Calculated properties

Formula & Space group & Case & Theory & Result \\
\hline
In$_{3}$AlAs$_{4}$ & P$\bar{4}$3m & I atom occupying an As lattice site (I$_\text{As}$), chemically ordered alloy & DD-RSH-CAM & distance from the I atom to its nearest neighbour, Al (charge +2) 2.83 Å; displacement of the I atom from the lattice site (charge +2) 0.01 Å \\
Al$_{8}$SbAs$_{7}$ & F$\bar{4}$3m & I atom occupying a Sb lattice site (I$_\text{Sb}$), chemically ordered alloy & DD-RSH-CAM & distance from the I atom to its nearest neighbour, Al (charge +2) 2.80 Å; displacement of the I atom from the lattice site (charge +2) 0.02 Å; distance from the I atom to its nearest neighbour, Al (charge +1) 2.83 Å; displacement of the I atom from the lattice site (charge +1) 0.01 Å; distance from the I atom to its nearest neighbour, Al (charge 0) 2.76 Å; displacement of the I atom from the lattice site (charge 0) 0.06 Å \\